Hf₃Si₂ (No. 127), -0.5% (001) biaxial strain by PET-OMat-S (machine-learned potential) → energy relative to the unstrained structure 0.790 meV atom⁻¹, ⟨σ_∥⟩ (tension positive) -1.420 GPa
Al₂AsIn₃Sb₄ (No. 160), -0.5% (0001) biaxial strain by DFT-PBEsol → energy relative to the unstrained structure 0.500 meV atom⁻¹, ⟨σ_∥⟩ (tension positive) -0.519 GPa
NiRh₅ (No. 123), +2% [001] uniaxial strain by MACE-MPA-0 (machine-learned potential) → energy relative to the unstrained structure 3.989 meV atom⁻¹, σ (uniaxial, tension positive) 4.682 GPa
Ag₂HgS₂Se₂Sn (No. 42), -2.4% (001) biaxial strain by DFT-r2SCAN → energy relative to the unstrained structure 4.176 meV atom⁻¹, ⟨σ_∥⟩ (tension positive) -1.077 GPa
hafnium dioxide (No. 29), -4.5% [001] uniaxial strain by vdW-DF3-opt2 → energy relative to the unstrained structure 22.93 meV atom⁻¹, σ (uniaxial, tension positive) -13.54 GPa
gamma-gallium monoselenide (No. 160), ε = +2.4% along [11̄00], all other strain components zero by MACE-MPA-0+D3(BJ) (machine-learned potential) → energy relative to the unstrained structure 3.808 meV atom⁻¹, σ (uniaxial, tension positive) 2.022 GPa
In2Ga4NP4As (P1), +1% biaxial strain in the (100) plane, other dimensions held by DFT-r2SCAN → energy relative to the unstrained structure 2.542 meV atom⁻¹, ⟨σ_∥⟩ (tension positive) 1.938 GPa
beta-indium(II) selenide, -1% [112̄0] uniaxial strain by rVV10 → energy relative to the unstrained structure 0.436 meV atom⁻¹, σ (uniaxial, tension positive) -0.450 GPa
InGa2Al3As6 (P3m1), +3% biaxial strain in the (0001) plane by DFT-PBEsol → energy relative to the unstrained structure 19.00 meV atom⁻¹, ⟨σ_∥⟩ (tension positive) 4.092 GPa
beta1-AlCu₃, -1% [001] uniaxial strain by DFT-PBEsol (remark: doubtful: the k-mesh, or the interpolation on it, may be too coarse) → energy relative to the unstrained structure 0.311 meV atom⁻¹, σ (uniaxial, tension positive) -0.450 GPa
AlN₂Sc (No. 123), +0.8% (001) biaxial strain by PET-MAD-S 1.6 (machine-learned potential) → energy relative to the unstrained structure 1.778 meV atom⁻¹, ⟨σ_∥⟩ (tension positive) 3.495 GPa
AsGa₂In₂Sb₃ (No. 25), +2% (100) biaxial strain by SG4 → energy relative to the unstrained structure 6.744 meV atom⁻¹, ⟨σ_∥⟩ (tension positive) 1.877 GPa
AlAs₄Ga₂In (No. 38), ε = -3% along [100], all other strain components zero by r2SCAN+D4 → energy relative to the unstrained structure 9.342 meV atom⁻¹, σ (uniaxial, tension positive) -4.287 GPa
CdCu₂S₂SiTe₂ (No. 5), +1% [001] uniaxial strain by DFT-PBEsol → energy relative to the unstrained structure 0.342 meV atom⁻¹, σ (uniaxial, tension positive) 0.489 GPa
GaIn₂N₃ (No. 164), -0.75% [0001] uniaxial strain by GFN1-xTB (tight binding) → energy relative to the unstrained structure 0.293 meV atom⁻¹, σ (uniaxial, tension positive) -1.013 GPa
rhombohedral BaTiO3 (R3m), -0.8% biaxial strain in the (11-20) plane by DFT-r2SCAN → energy relative to the unstrained structure 1.407 meV atom⁻¹, ⟨σ_∥⟩ (tension positive) -2.237 GPa
TlCdFBr2 (P21/m), +0.5% biaxial strain in the (001) plane by r2SCAN+rVV10 → energy relative to the unstrained structure 0.108 meV atom⁻¹, ⟨σ_∥⟩ (tension positive) 0.152 GPa
Ga5P2As2Sb (R3m), +0.5% biaxial strain in the (10-10) plane by GFN1-xTB (tight binding) → energy relative to the unstrained structure 0.343 meV atom⁻¹, ⟨σ_∥⟩ (tension positive) 0.509 GPa
hexagonal mercury oxide, ε = +2.4% along [0001], all other strain components zero by rVV10 → energy relative to the unstrained structure 2.080 meV atom⁻¹, σ (uniaxial, tension positive) 1.603 GPa
Na3WO3F3 (R3), +1.2% uniaxial strain along [0001] by AM05 → energy relative to the unstrained structure 0.297 meV atom⁻¹, σ (uniaxial, tension positive) 0.581 GPa
Se₂Te (No. 166), +1% [11̄00] uniaxial strain by rev-vdW-DF2 → energy relative to the unstrained structure 0.499 meV atom⁻¹, σ (uniaxial, tension positive) 0.604 GPa
AsBa₂F₂SbZn₂ (No. 99), -1% [100] uniaxial strain by DFT (LDA) → energy relative to the unstrained structure 0.410 meV atom⁻¹, σ (uniaxial, tension positive) -0.750 GPa
AsCa₂PS₆ (No. 146), +1% (0001) biaxial strain by rVV10 → energy relative to the unstrained structure 1.279 meV atom⁻¹, ⟨σ_∥⟩ (tension positive) 0.835 GPa
Au₂Pd₃Zr (No. 65), +1% (001) biaxial strain by MACE-MPA-0 (machine-learned potential) → energy relative to the unstrained structure 1.746 meV atom⁻¹, ⟨σ_∥⟩ (tension positive) 1.610 GPa